(010) SnSiGe2 surface (space group Pmc2_1), 14.2 Å film with H-terminated surfaces
functional: vdW-DF2
calculated smallest valence-to-conduction band gap at the same k-point: 0.496 eV

(010) K2HgSeTe surface (space group P2_1/m), film 9.1 angstroms in thickness
functional: DFT-PBEsol
calculated smallest valence-to-conduction band gap at the same k-point: 1.884 eV

(010) Mg2Cd3Se2Te3 surface (space group Imm2), film 4.5 angstroms in thickness
functional: DFT (LDA)
calculated smallest valence-to-conduction band gap at the same k-point: 2.094 eV

PtSSe (space group P-3m1)
functional: r²SCAN+D3(BJ)
remark: doubtful: the gap is so narrow that the bands may be crossed or inverted
calculated smallest valence-to-conduction band gap at the same k-point: 0.628 eV